LiCrTe2 (space group I41/amd) was studied in r²SCAN, where its V/N equals 23.6 Å³/atom. BiSbAs2 (space group R3m) was studied in r²SCAN, where its density ρ equals 7.20 g/cc, its cohesive energy E_c equals 2.65 eV atom⁻¹ and its electronic density of states at the Fermi level N(E_F) equals 0.073 per eV per atom. Within PBE, Cr2Co4GeTe (space group P4/mmm) is found to have an E_form of 0.10 eV atom⁻¹. Within r2SCAN+rVV10, lithium perchlorate (space group Cmcm) is found to have a density ρ of 2.69 g/cc and a cohesive energy E_c of 3.10 eV atom⁻¹. As measured, LiClO4 (orthorhombic, Pnma) has a density of 2.428 g/cm³. FeZrO3 (space group R-3) was studied in r2SCAN+rVV10, where its average voltage vs. Li down to 0.05 V equals 1.01 V, its specific capacity Q for Li at potentials ≥ 0.05 V equals 550 mAh/g and its volume change on Li uptake down to 0.05 V equals 52 %. CsYRh2Te6 (space group P-31m) was studied in r2SCAN+rVV10, where its density ρ equals 5.65 g/cc, its E_compound − E_competing phases equals 147 meV/atom, its cohesive energy E_c equals 3.99 eV atom⁻¹ and its electronic density of states at the Fermi level N(E_F) equals 0.37 per eV per atom. Within r²SCAN, La4Pt2CdAs3 (space group P3m1) is found to have a modulus of elasticity in shear of 11 GPa and an elastic modulus (E) of 31 GPa. Lu2CuO4 (space group I4/mmm) was studied in r²SCAN, where its V/N equals 11.7 Å³/atom. Within PBE, V3CO3 (space group Pm-3m) is found to have a V/N of 9.4 Å³/atom. Within r²SCAN, VRh3 (space group P63/mmc) is found to have a modulus of elasticity in shear of 139.1 GPa and an elastic modulus (E) of 358 GPa. In5S8 (space group F-43m) was studied in r²SCAN, where its E_form equals -0.64 eV atom⁻¹. Within PBE, α-bismuth iron oxide is found to have a density ρ of 8.12 g/cc, an E_compound − E_competing phases of 22 meV/atom and a cohesive energy E_c of 4.58 eV atom⁻¹. Measurements on it find a density of 8.33 g/cm³ (rhombohedral R3c, powder, X-ray density, XRD Rietveld). Within PBE, Zr2SiOS2 (space group P4/nmm) is found to have a V/N of 15.5 Å³/atom. Within r2SCAN+rVV10, Rb2SrSnTe4 (space group I-42m) is found to have a net spin moment of 0.00 μB per atom. Within r2SCAN+rVV10, Hg3ZnSe4 (space group I-42m) is found to have a modulus of elasticity in shear of 16 GPa and an elastic modulus (E) of 43 GPa. Within PBE, Zr3Ti2Ga3 (space group P63/mcm) is found to have a max. atomic moment of 0.39 μB, a J_s of 0.00 T, a magnitude of the spin polarisation of the Fermi-level density of states of 0.0 % and an energetic preference for ferromagnetism over the lowest-lying alternative ordering of 0.0 meV per magnetic atom. Within r²SCAN, NaLiZn2N2 (space group P-4m2) is found to have a density ρ of 4.79 g/cc, an E_compound − E_competing phases of 167 meV/atom and a cohesive energy E_c of 2.61 eV atom⁻¹. ZrSi4C5 (space group R3m) was studied in PBE, where its calculated E_g equals 0.95 eV. Within HSE06, InIrS (space group P21/c) is found to have a calculated E_g of 0.54 eV. Within r2SCAN+U, lead cobalt tungstate (space group C2/m) is found to have a min(donor d weight at VB edge, acceptor d weight at CB edge) of 52 %. Sr2NbMoO6 (space group P4/mmm) was studied in r²SCAN, where its V/N equals 13.0 Å³/atom. Tl2HgGeTe4 (space group I-42m) was studied in HSE06, where its K_HSE06 equals 21 GPa, its G_HSE06 equals 9 GPa and its modulus of elasticity (HSE06) equals 24 GPa. Within r2SCAN+U, NiFeVO4 (space group P4122) is found to have a max. atomic moment of 3.72 μB, a J_s of 0.16 T and an energetic preference for ferromagnetism over the lowest-lying alternative ordering of -146 meV per magnetic atom. When NiFeVO4 (spinel, Fd-3m) is measured, the saturation moment per atom is 0.1 μB (0 K). Within r2SCAN+rVV10, ThFe2Br (space group P-3m1) is found to have a density ρ of 7.78 g/cc, an E_compound − E_competing phases of 52 meV/atom, a cohesive energy E_c of 5.00 eV atom⁻¹ and an electronic density of states at the Fermi level N(E_F) of 0.63 per eV per atom. matlockite-type calcium hydride chloride was studied in r2SCAN+rVV10, where its density ρ equals 2.59 g/cc, its E_compound − E_competing phases equals -42 meV/atom and its cohesive energy E_c equals 3.76 eV atom⁻¹. Measurements on it find a density of 2.45 g/cm³ (PbClF type, 298 K). NaAuF6 (space group P42/mcm) (no spin) was studied in PBE, where its E_form equals -1.45 eV atom⁻¹. Within r²SCAN, YAu2 (space group I4/mmm) is found to have a modulus of elasticity in shear of 39 GPa and an elastic modulus (E) of 105 GPa. potassium hexaiodotellurate(IV) (space group P42/m) was studied in r2SCAN+rVV10, where its E_form equals -0.81 eV atom⁻¹. Zn2Mn3CrO8 (space group C2/m) was studied in r2SCAN+rVV10, where its V/N equals 10.4 Å³/atom. Bi2O2IBr (space group P4/nmm) was studied in HSE06+D3, where its E_form equals -1.08 eV atom⁻¹. PNH3Cl3 (space group Cm) was studied in r2SCAN+D4, where its V/N equals 18.1 Å³/atom. Within PBE, Sc2HfCo (space group Cmcm) is found to have a calculated E_g of 0.00 eV.